- Ba10Al3Ge7 (P6_3/mcm): DFT-r2SCAN DOS(EF) 0.25 per eV per atom
- VRh6Ir (P4/mmm): DFT-r2SCAN DOS(EF) 1.02 per eV per atom
- Sc4MgGa5 (P4/mmm): DFT-r2SCAN DOS(EF) 0.51 per eV per atom
- Ca3IrGa3Ge2 (P-62m): DFT-r2SCAN DOS(EF) 0.64 per eV per atom
- YPt2Al2 (P4/nmm): DFT-r2SCAN DOS(EF) 0.58 per eV per atom
- HfZr2Pd4P4 (Pm): DFT-r2SCAN DOS(EF) 0.10 per eV per atom
- La2Rh4AsP3 (P-4m2): DFT-r2SCAN DOS(EF) 0.54 per eV per atom
- Sr2Au4SnSb3 (P-4m2): r²SCAN+rVV10 DOS(EF) 0.34 per eV per atom
- MgRuZn2 (P4/mmm): DFT-r2SCAN DOS(EF) 0.42 per eV per atom
- Nb4AuGaC2 (P-6m2): DFT-r2SCAN DOS(EF) 0.36 per eV per atom
- SrCu3Ga2 (Cmcm): DFT-r2SCAN DOS(EF) 0.42 per eV per atom
- SrRhO3 (Pnma): DFT-r2SCAN DOS(EF) 0.41 per eV per atom